Calculated properties

RPBE//rev-vdW-DF2 predicts that the reaction Ir(C2H4)2(Cp)* → Ir(C2H4)(Cp)* + C2H4* on Ir(211) precovered with 4.4 CO per nm² (supercell area of 1.82 nm²) (remark: the barrier may be far too high, as the path may not begin at the reactant's lowest pose; the clean surface was searched harder than the layer; the clean surface's cell may differ in width; the clean surface's value is doubtful) has a ΔETS relative to the clean surface (gas-phase reference for both) of 2.84 eV.
ωB97M-V/C-PCM//B3LYP-D4 gives aqueous Ge-O scission with HF as the etching species (Ge(OH)3-OGe(OH)3 cluster for GeO2) (with 4 extra explicit water molecules and 1 M etchant, via an associative route) (remark: this method missed its lab check) a G(reactant complex) − G(separated reactants) at 25 °C of 22.9 kJ mol⁻¹, an activation free energy from the separated reactants to the first transition state (Ge–F bond formation) at 25 °C of 31.4 kJ mol⁻¹, a ΔG of the adduct intermediate with respect to the separate reactants at 25 °C of 9.5 kJ mol⁻¹, a ΔG(separated reactants → TS2) for Ge–O bond cleavage with transfer of hydrogen at 25 °C of 51.0 kJ mol⁻¹ and a G(product complex) − G(separated reactants) at 25 °C of 9.9 kJ mol⁻¹.
PBEsol on HSE06 geometries predicts that a Si_Al-Si_Al pair in θ-Al2O3 (space group C2/m, No. 12) (charge +1, spin 1/2, on the Al site with 4 O at a mean 1.77 Å and the Al site with 4 O at a mean 1.77 Å, about Cs symmetry, nucleus: Al with 6 O at 1.86 to 2.00 Å, 3.31 Å from the atom with the most spin) (remark: this charge is never the stable one; the isotropic part lacks core polarization) has an a_iso(²⁷Al) of 87.7 MHz and a ²⁷Al dipolar hyperfine coupling b (A∥ = a_iso + 2b) of 4.03 MHz.
rev-vdW-DF2//r²SCAN+rVV10 gives the etch step (*N)2SiF2 + HF(g) + H2O(g) → (*N)SiF3 + *NH + H2O(g) (HF breaking the Si-N back bond, with H2O as the proton's relay; once the site has reacted with 1 HF; the site also has a dative bond to *NH2) on β-Si3N4(0001) with OH and NH coverages of 6.0 and 6.0 nm⁻² (cell area 1.50 nm²) (remark: not checked against measurements; other bonds change too; the surface is metastable, as it has a lower form) a ΔE on going from isolated reactants to isolated products at the preferred site among those tested of -1.61 eV.
GGA-PBEsol predicts that polar orthorhombic HfO2 (space group Pca2_1) with 6.25% of the cations replaced by Si and 6.25% by Ti (stress-free, one Hf28Si2Ti2O64 SQS, monodomain, 1 = long axis, 3 = polarization direction with fluorite as the nonpolar reference) (remark: not checked against measurements; the polar phase is strongly distorted) has a film piezoelectric modulus d33,f under substrate clamping, along c of -6.97 pm/V.
RPBE gives a dangling bond on an N atom bonded to two Si and one Ga, near Si3N4/polar-Al0.25Ga0.75N interfaces (1.1 Å into the amorphous Si3N4 from interface 1, the metal face, (0001), of Al0.25Ga0.75N against Si3N4, total charge 0, reaction: N• + H2 → N-H + H) (remark: one path at one site in one model; not checked against measurements) a reaction energy ΔEr with non-interacting reactants and non-interacting products of 0.86 eV.
HSE predicts that a H_i-Li_Ga pair in monoclinic Ga2O3 (at the Ga site with 4 O neighbors (average distance 1.84 Å), spin moment 1 μB in the 0 charge state and 0 μB in the -1 charge state) (remark: the carrier changes its orbital on the way; the host also self-traps holes; such barriers missed their lab check, and real ones can be far lower) has a non-radiative hole-capture barrier by Marcus theory, starting from charge state -1 of 0.00 eV.
DD-PBE0 on HSE06 geometries predicts that a Si_Hf-S_O pair in baddeleyite-type HfO2 (charge +1, spin 1/2, on the O site with 4 Hf at a mean 2.20 Å, about C1 symmetry, nucleus: Hf with 6 O at 1.99 to 2.22 Å and 1 S at 2.57 Å, 2.57 Å from the atom with the most spin) (remark: this charge is never the stable one) has an integrated spin magnetization in the atom's Voronoi volume of 0.018 electrons.